When gaseous Mo(C6H6)(CO)3⁺ (doublet, cation of: (benzene)tricarbonylmolybdenum) is calculated with ωB97X-D3(BJ), the shortest distance from the central molybdenum atom to a ligand carbon atom is 2.027 Å, the longest centre–ligand distance r_max(Mo–C) is 2.397 Å, the smallest angle between two Mo–C bonds at the same Mo atom is 83 deg, the largest C–Mo–C bond angle is 96 deg, the smallest C-Mo-C6H6 angle is 121 degrees and the largest C-Mo-C6H6 angle is 129 degrees. When gaseous MoCp2(NH2) (name: amidobis(cyclopentadienyl)molybdenum) is calculated with ωB97X-D3(BJ), the shortest distance from the central molybdenum atom to a ligand carbon atom is 2.263 Å, the longest centre–ligand distance r_max(Mo–C) is 2.313 Å, the Mo–N interatomic distance is 2.057 Å, the Cp(centroid)–Mo–Cp(centroid) angle is 146 deg and the ∠Cp–Mo–N is 107 deg. We ran ωB97X-D3(BJ) on gaseous Mo(CO)3(CNMe) (name: tricarbonyl(methyl isocyanide)molybdenum) and found that its shortest distance from the central molybdenum atom to a ligand carbon atom is 1.915 Å, its longest centre–ligand distance r_max(Mo–C) is 2.139 Å, its smallest angle between two Mo–C bonds at the same Mo atom is 87 deg and its largest C–Mo–C bond angle is 178 deg. We ran ωB97X-D3(BJ) on gaseous Mo(C4H6)(CO) (name: (butadiene)(carbonyl)molybdenum) and found that its shortest distance from the central molybdenum atom to a ligand carbon atom is 1.897 Å, its longest centre–ligand distance r_max(Mo–C) is 2.186 Å and its C-Mo-C4H6 angle is 102 degrees. When gaseous Mo(CO)5(N2) (name: pentacarbonyl(dinitrogen)molybdenum) is calculated with ωB97X-D3(BJ), the shortest distance from the central molybdenum atom to a ligand carbon atom is 1.997 Å, the longest centre–ligand distance r_max(Mo–C) is 2.058 Å, the Mo–N distance (center to ligand) is 2.172 Å, the smallest angle between two Mo–C bonds at the same Mo atom is 89 deg, the largest C–Mo–C bond angle is 178 deg and the narrowest C–Mo–N angle is 91 deg. When gaseous Mo(PhEt)(CO)2⁻ (doublet, anion of: dicarbonyl(ethylbenzene)molybdenum) is calculated with ωB97X-D3(BJ), the shortest distance from the central molybdenum atom to a ligand carbon atom is 1.963 Å, the longest centre–ligand distance r_max(Mo–C) is 2.301 Å, the ∠C–Mo–C is 85 deg, the smallest C-Mo-PhEt angle is 132 degrees and the largest C-Mo-PhEt angle is 133 degrees. We ran ωB97X-D3(BJ) on gaseous Mo(allyl)⁺ (quintet, cation of: (allyl)molybdenum) and found that its shortest distance from the central molybdenum atom to a ligand carbon atom is 2.224 Å and its longest centre–ligand distance r_max(Mo–C) is 2.284 Å. We ran ωB97X-D3(BJ) on gaseous MoCp2(OH)⁻ (singlet, anion of: bis(cyclopentadienyl)(hydroxo)molybdenum) and found that its shortest distance from the central molybdenum atom to a ligand carbon atom is 2.216 Å, its longest centre–ligand distance r_max(Mo–C) is 2.325 Å, its Mo–O interatomic distance is 2.097 Å, its Cp(centroid)–Mo–Cp(centroid) angle is 147 deg and its ∠Cp–Mo–O is 107 deg.